Computed values

| Crystal | System | Functional | Remark | Apparent activation energy relative to the separated neutral dangling bond and gas-phase HF [eV] |
|---|---|---|---|---|
| undercoordinated Si atom with one dangling bond and one bond each to Ge, O and Si in the vicinity of the interface of SiO2 with strained Si0.5Ge0.5(001) lattice-matched to Si | 0.7 Å into the Si0.5Ge0.5 from interface 2, total charge 0, reaction: Si• + HF → Si-F + H | hybrid DFT (HSE06) | one path at one site in one model; the released atom ends up bonded, not free; an end point may not be fully relaxed; more than one step, with one saddle converged; not checked against measurements | 0.73 |